At the PBEsol on HSE06 geometries level, the vacancy-N pair (V_O–N_O) in monoclinic zirconia (charge 0, spin 1/2, on the O site with 4 Zr at a mean 2.21 Å and the O site with 3 Zr at a mean 2.09 Å, about C1 symmetry, nucleus: Zr with 5 O at 2.09 to 2.18 Å and 1 N at 2.12 Å, 4.14 Å from the atom with the most spin) (remark: hardly checked against measurements for such a metal; much of the isotropic part may be the PAW potential's error; the isotropic part is numerically unsure by about 3 MHz; the orbital term is left out, and may be large; the isotropic part lacks core polarization) shows a ⁹¹Zr isotropic hyperfine coupling constant of -39.0 MHz.
At the DD-PBE0 on HSE06 geometries level, the vacancy-Al pair (V_O–Al_Hf) in HZO (HfZrO4) (Pc) (polar orthorhombic phase, Hf and Zr in alternate (001) planes, charge +2, spin 1/2, on the O site with 2 Hf and 2 Zr at a mean 2.19 Å, about C1 symmetry, nucleus: Zr with 7 O at 2.01 to 2.36 Å, 2.36 Å from the atom with the most spin) (remark: the isotropic part is numerically unsure by about 3 MHz; the isotropic part lacks core polarization) shows a ⁹¹Zr isotropic hyperfine coupling constant of 2.46 MHz.